Simulation summary

According to r2SCAN+rVV10, K3Cu2PdBr9 (P-3m1, no. 164) has a minimum Cu–Br interatomic distance of 2.53 Å, a minimum Pd–Br interatomic distance of 2.56 Å and a minimum K–Br interatomic distance of 3.55 Å.
According to r2SCAN meta-GGA, Pd6AuAs (C2/m) has a minimum Pd–As interatomic distance of 2.42 Å and a minimum Pd–Au interatomic distance of 2.62 Å.
According to r2SCAN+U, Li3Cr3GeO8 (R-3m, no. 166) has a minimum Ge–O interatomic distance of 1.90 Å, a minimum Cr–O interatomic distance of 1.99 Å and a minimum Li–O interatomic distance of 2.14 Å.
According to r2SCAN+U, CsCeZn2Br8 (R-3, no. 148) has a minimum Zn–Br interatomic distance of 2.32 Å, a minimum Ce–Br interatomic distance of 2.93 Å and a minimum Cs–Br interatomic distance of 3.99 Å.
According to r2SCAN meta-GGA, triclinic Mg2B2O5 has a minimum B–O interatomic distance of 1.34 Å and a minimum Mg–O interatomic distance of 1.98 Å.
At the r2SCAN+U+rVV10 level, Rb4NaCr3Br12 (Im-3m, no. 229) shows a minimum Cr–Br interatomic distance of 2.49 Å, a minimum Na–Br interatomic distance of 2.80 Å and a minimum Rb–Br interatomic distance of 3.74 Å.
At the r2SCAN meta-GGA level, CaTa2O6 (P42/mnm, no. 136) shows a minimum Ta–O interatomic distance of 1.99 Å and a minimum Ca–O interatomic distance of 2.23 Å.
At the r2SCAN meta-GGA level, La2Y3Au4 (P21/c, no. 14) shows a minimum Y–Au interatomic distance of 2.94 Å and a minimum La–Au interatomic distance of 3.19 Å.
At the r2SCAN meta-GGA level, Ti2V2In (I4/mmm, no. 139) shows a V–V nearest-neighbor distance of 2.66 Å, a minimum Ti–V interatomic distance of 2.72 Å and a minimum Ti–In interatomic distance of 2.95 Å.
At the r2SCAN+U level, Sr4Fe3O10 (P-1) shows a minimum Fe–O interatomic distance of 1.76 Å and a minimum Sr–O interatomic distance of 2.38 Å.
According to r2SCAN meta-GGA, LaAuSi3 (I4mm, no. 107) has a Si–Si nearest-neighbor distance of 2.49 Å, a minimum Au–Si interatomic distance of 2.51 Å and a minimum La–Si interatomic distance of 3.22 Å.
According to r2SCAN+rVV10, GaPSe4 (I-4, no. 82) has a minimum P–Se interatomic distance of 2.22 Å and a minimum Ga–Se interatomic distance of 2.42 Å.
According to r2SCAN meta-GGA, CeFeSiN (P4/nmm, no. 129) has a minimum Si–N interatomic distance of 1.78 Å, a minimum Fe–Si interatomic distance of 2.33 Å and a minimum Ce–N interatomic distance of 2.41 Å.
According to r2SCAN meta-GGA, NaTaS6 (Cc, no. 9) has a S–S nearest-neighbor distance of 2.06 Å, a minimum Ta–S interatomic distance of 2.50 Å and a minimum Na–S interatomic distance of 2.93 Å.
According to r2SCAN+rVV10, Co2PdSn4Se12 (C2/m) has a minimum Co–Se interatomic distance of 2.31 Å, a minimum Pd–Se interatomic distance of 2.49 Å and a minimum Sn–Se interatomic distance of 2.54 Å.
At the r2SCAN+rVV10 level, PdTeICl (P-1, no. 2) shows a minimum Te–Cl interatomic distance of 2.50 Å, a minimum Pd–Te interatomic distance of 2.59 Å and a minimum Pd–I interatomic distance of 2.72 Å.
At the r2SCAN meta-GGA level, BiZrSbO6 (P-31c, no. 163) shows a minimum Sb–O interatomic distance of 1.99 Å, a minimum Zr–O interatomic distance of 2.10 Å and a minimum Bi–O interatomic distance of 2.40 Å.
According to r2SCAN+rVV10, C13H16O4 (P21, no. 4) has a minimum C–H interatomic distance of 1.09 Å and a minimum C–O interatomic distance of 1.21 Å.
According to r2SCAN+rVV10, Fr2KSbBr6 (Fm-3m, no. 225) has a minimum Sb–Br interatomic distance of 2.78 Å, a minimum K–Br interatomic distance of 3.06 Å and a minimum Fr–Br interatomic distance of 4.13 Å.
According to r2SCAN+rVV10, Tl3YSn2Se6 (C2/m, no. 12) has a minimum Sn–Se interatomic distance of 2.84 Å, a minimum Y–Se interatomic distance of 2.86 Å and a minimum Tl–Se interatomic distance of 3.25 Å.
According to r2SCAN+U, Li2LaNpF8 (I-4, no. 82) has a minimum Li–F interatomic distance of 1.89 Å, a minimum Np–F interatomic distance of 2.39 Å and a minimum La–F interatomic distance of 2.40 Å.
According to r2SCAN meta-GGA, Co6ZnP4 (P-6m2, no. 187) has a minimum Co–P interatomic distance of 2.16 Å and a minimum Zn–P interatomic distance of 2.66 Å.
At the r2SCAN meta-GGA level, Ba8Zr3Sb4O24 (I4/mmm, no. 139) shows a minimum Sb–O interatomic distance of 1.90 Å, a minimum Zr–O interatomic distance of 2.09 Å and a minimum Ba–O interatomic distance of 2.76 Å.
According to r2SCAN+rVV10, Na3SbTe3 (P213, no. 198) has a minimum Sb–Te interatomic distance of 2.81 Å and a minimum Na–Te interatomic distance of 3.20 Å.
At the r2SCAN meta-GGA level, Ni4Ga3Al (P4/mmm, no. 123) shows a minimum Ni–Al interatomic distance of 2.48 Å and a minimum Ni–Ga interatomic distance of 2.49 Å.
At the r2SCAN meta-GGA level, VFeRuPt (Pmmm, no. 47) shows a minimum Fe–Pt interatomic distance of 2.62 Å and a minimum V–Ru interatomic distance of 2.62 Å.
At the r2SCAN meta-GGA level, CsMn5Se8 (C2/m, no. 12) shows a minimum Mn–Se interatomic distance of 2.52 Å and a minimum Cs–Se interatomic distance of 3.65 Å.
At the r2SCAN meta-GGA level, Fe2ZrSi (Fm-3m, no. 225) shows a minimum Fe–Si interatomic distance of 2.55 Å and a minimum Fe–Zr interatomic distance of 2.55 Å.
At the r2SCAN+rVV10 level, Cs2PuI2Cl4 (C2/m, no. 12) shows a minimum Pu–Cl interatomic distance of 2.59 Å, a minimum Pu–I interatomic distance of 2.98 Å and a minimum Cs–Cl interatomic distance of 3.70 Å.
At the r2SCAN meta-GGA level, KLiPuS3 (Cmcm) shows a minimum Li–S interatomic distance of 2.37 Å, a minimum Pu–S interatomic distance of 2.70 Å and a minimum K–S interatomic distance of 3.23 Å.
At the r2SCAN meta-GGA level, Ti4In3 (P6/mmm, no. 191) shows a Ti–Ti nearest-neighbor distance of 2.29 Å, an In–In nearest-neighbor distance of 2.76 Å and a minimum Ti–In interatomic distance of 2.99 Å.
According to r2SCAN+rVV10, C16H12N2OS (P-1, no. 2) has a minimum C–H interatomic distance of 1.08 Å, a minimum C–O interatomic distance of 1.23 Å, a minimum C–N interatomic distance of 1.32 Å, a C–C nearest-neighbor distance of 1.37 Å and a minimum C–S interatomic distance of 1.76 Å.